Simulation summary

Formula  Case  Theory  Remark  Lowest harmonic frequency in the band [cm-1]  max. harmonic freq. in the band [cm-1]
α-cristobalite SiO2(101) surface with 4.9 single silanol groups per nm²  band of the antisymmetric C-H stretch of CH3 bonded to O (6 modes per cell) at the reacting site before the step O-Hf(OMe)3* + H2S → O-Hf(OMe)2(SH)* + MeOH (earlier: Hf(OMe)4 monomer binds at O-H and loses OMe as MeOH), 1.6 nm² per periodic cell  r2SCAN+rVV10  such values missed their lab check in r2SCAN+rVV10  3053  3075